Calculations on the reaction Rh(cyclo[CH2CHCHCHCHCH])(MeCp)* → Rh(MeCp)* + cyclo[CH2CHCHCHCHCH]* on Rh(211) with rev-vdW-DF2 yield a d$_{TS}$(Rh-C), breaking bond of 3.12 Å, an absolute value of the transition-state imaginary frequency, frozen slab of 91 cm-1, a total net Bader charge of the adsorbed species in the TS geometry of -0.18 e and an E$_{ZPE}$(TS) − E$_{ZPE}$(IS) of -0.01 eV.